Calculated properties

Within r2SCAN, the V_O[0] defect in galaxite (manganese aluminum oxide) (56-atom host supercell) is found to have a total spin magnetic moment of the cell of 0.000 μB and a largest local magnetic moment (spin contribution) of 4.004 μB.
The V_Cl[0] defect (site 2 of 4) in KFeCl₄ (potassium tetrachloroferrate(III)) (P2₁/c) (24-atom host supercell) was studied in r2SCAN, where its total spin magnetic moment of the cell equals 19 μB and its largest local magnetic moment (spin contribution) equals 3.903 μB.
Within mBJ, the V_Mn[0] defect in MnNiF₄ (Cmmm) (24-atom host supercell) (remark: not the ground state) is found to have a total spin magnetic moment of the cell of 21 μB and a largest local magnetic moment (spin contribution) of 4.722 μB.
Within PBEsol, the Fᵢ[0] defect in ordered Hf₀.₂₅Zr₀.₇₅S₂ (P1) (24-atom host supercell) is found to have a total spin magnetic moment of the cell of 1 μB and a largest local magnetic moment (spin contribution) of 0.176 μB.
Within AM05, the V_Ga[0] defect in ZnInGaO₄ (indium gallium zinc oxide) (R3m) (28-atom host supercell) is found to have a total spin magnetic moment of the cell of 3.001 μB and a largest local magnetic moment (spin contribution) of 0.382 μB.
Within LDA, the Al_Ge defect in scheelite-type hafnium germanate (1-in-4 replacement) is found to have a total spin magnetic moment of the cell of 0.996 μB and a largest local magnetic moment (spin contribution) of 0.120 μB.
The Co_Ga defect (site 1 of 2) in InGa₂AlO₆ (Cm) (1-in-6 replacement) was studied in PBE, where its total spin magnetic moment of the cell equals 4 μB and its largest local magnetic moment (spin contribution) equals 2.937 μB.
Within PBEsol+U, the P_Si defect in ordered Ge₀.₈₇₅Si₀.₁₂₅ (P3m1) (1-in-4 replacement) (remark: doubtful) is found to have a total spin magnetic moment of the cell of 0.137 μB and a largest local magnetic moment (spin contribution) of 0.009 μB.
Cl substituting for Se in 2H-WSe2 (P63/mmc) (1 in 16) was studied in LDA (remark: doubtful: the cell may not be fully relaxed), where its total spin magnetic moment of the cell equals 0.001 μB and its largest local magnetic moment (spin contribution) equals 0.000 μB.
Within PBEsol, the I_Se defect in zinc-blende magnesium selenide (with 12.5% iodine) (remark: doubtful: the moment doesn't fit the electron count, so bands are partly filled on this k-mesh) is found to have a total spin magnetic moment of the cell of 0.500 μB and a largest local magnetic moment (spin contribution) of 0.012 μB.
Within PBE, the Pb_In defect in InGaS₃ (R3c) (1-in-6 replacement) (remark: doubtful) is found to have a total spin magnetic moment of the cell of 0.250 μB and a largest local magnetic moment (spin contribution) of 0.032 μB.
Pb substituting for Al (site 2 of 3) in GaAlP2 (P3m1) (1 in 9) was studied in PBEsol+D3(BJ) (remark: doubtful), where its total spin magnetic moment of the cell equals 0.042 μB and its largest local magnetic moment (spin contribution) equals 0.005 μB.
Within r2SCAN, the Ta_Zr defect (4-fold site) in Zr₃GeO₈ (I-42m) (1-in-6 replacement) is found to have a total spin magnetic moment of the cell of 0.999 μB and a largest local magnetic moment (spin contribution) of 0.646 μB.
Sn substituting for Fe in rhombohedral BiFeO3 (R3c) (1 in 6) was studied in PBE+U, where its total spin magnetic moment of the cell equals 3.996 μB and its largest local magnetic moment (spin contribution) equals 4.286 μB.
A neutral Re vacancy in ReAg2Cl6 (R-3) (36-atom cell) was studied in rev-vdW-DF2, where its total spin magnetic moment of the cell equals 5 μB and its largest local magnetic moment (spin contribution) equals 1.417 μB.
Within LDA, the S_N defect in H₄NF (P6₃mc) (1-in-6 replacement) (remark: doubtful) is found to have a total spin magnetic moment of the cell of 0.333 μB and a largest local magnetic moment (spin contribution) of 0.004 μB.
Within PBE, the Ge_P defect (next to 4 Al) in InAl₄P₃As₂ (Cm) (1-in-9 replacement) (remark: doubtful: the moment doesn't fit the electron count, so bands are partly filled on this k-mesh) is found to have a total spin magnetic moment of the cell of 0.756 μB and a largest local magnetic moment (spin contribution) of 0.107 μB.
The V_Ga[0] defect in In₂GaAlN₄ (P3m1) (32-atom host supercell) was studied in PBEsol, where its total spin magnetic moment of the cell equals 2.952 μB and its largest local magnetic moment (spin contribution) equals 0.610 μB.
The Cl_Se defect (site 3 of 4) in AlGaP₂Se₈ (C2) (with 12.5% chlorine) was studied in PBEsol, where its total spin magnetic moment of the cell equals 1 μB and its largest local magnetic moment (spin contribution) equals 0.135 μB.
Within PBE, the V_O[0] defect in ceria (cerium dioxide) (24-atom host supercell) is found to have a total spin magnetic moment of the cell of 2 μB and a largest local magnetic moment (spin contribution) of 0.290 μB.
The N_O defect in normal spinel zinc orthostannate (Fd-3m) (with 12.5% nitrogen) was studied in r2SCAN, where its total spin magnetic moment of the cell equals 1 μB and its largest local magnetic moment (spin contribution) equals 0.449 μB.
Within LDA, Bi substituting for Se in Cd2SeTe (R3m) (1 in 7) (remark: doubtful: the moment doesn't fit the electron count, so bands are partly filled on this k-mesh) is found to have a total spin magnetic moment of the cell of 0.685 μB and a largest local magnetic moment (spin contribution) of 0.106 μB.
The V_Cl[0] defect in rock-salt NaCl (32-atom host supercell) was studied in PBEsol, where its total spin magnetic moment of the cell equals 1 μB and its largest local magnetic moment (spin contribution) equals 0.014 μB.
Within PBEsol, the Zn_In defect in ScCu₂InO₄ (P-3m1) (doped at 1 in 4, biaxially strained by -1% in the (0001) plane) (remark: doubtful) is found to have a total spin magnetic moment of the cell of 1 μB.
The Naᵢ[0] defect in NaBaBi (P31m) (27-atom host supercell) was studied in PBEsol (remark: doubtful), where its total spin magnetic moment of the cell equals 0.243 μB and its largest local magnetic moment (spin contribution) equals 0.014 μB.
Within PBE, the V_In[0] defect in ordered Sc₀.₅In₀.₅N (R-3m) (biaxial ε∥ = +2% in (0001) ({111} in cubic indices), 28 atoms/cell) (remark: doubtful: the moment doesn't fit the electron count, so bands are partly filled on this k-mesh) is found to have a total spin magnetic moment of the cell of 1.301 μB and a largest local magnetic moment (spin contribution) of 0.160 μB.
Within r²SCAN+D3(BJ), the Pb_Bi defect in BiBr₃ (bismuth tribromide) (C2/m) (1-in-8 replacement) is found to have a total spin magnetic moment of the cell of 0.999 μB and a largest local magnetic moment (spin contribution) of 0.170 μB.
The Mo_Sb defect in BSbO₄ (I4₁/amd) (with 12.5% molybdenum) was studied in r2SCAN, where its total spin magnetic moment of the cell equals 1 μB.
Within PBEsol, the V_Al[0] defect (next to 3 As and 1 P) in ordered AlAs₀.₅P₀.₅ (P3m1) (36-atom host supercell) (remark: doubtful) is found to have a total spin magnetic moment of the cell of 0.248 μB and a largest local magnetic moment (spin contribution) of 0.059 μB.
The C_N defect (site 1 of 5) in ordered Sc₀.₆₂₅Al₀.₃₇₅N (P-6m2) (with 12.5% carbon) was studied in rSCAN, where its total spin magnetic moment of the cell equals 1 μB and its largest local magnetic moment (spin contribution) equals 0.466 μB.
The V_Mn[0] defect in alpha-manganese(II) sulfate (36-atom host supercell) was studied in PBEsol, where its total spin magnetic moment of the cell equals 23 μB and its largest local magnetic moment (spin contribution) equals 4.334 μB.
Within PBE, the Te_Br defect (site 2 of 2) in Cs₂SnBr₃I₃ (Fmm2) (1-in-12 replacement) is found to have a total spin magnetic moment of the cell of 1 μB and a largest local magnetic moment (spin contribution) of 0.369 μB.